Rh2CdZn3 in Cmmm; PBEsol+DMFT; calculated VBM–CBM gap: 0.00 eV
TlSbS3 in Cmc21; DFT (LDA); calculated VBM–CBM gap: 0.00 eV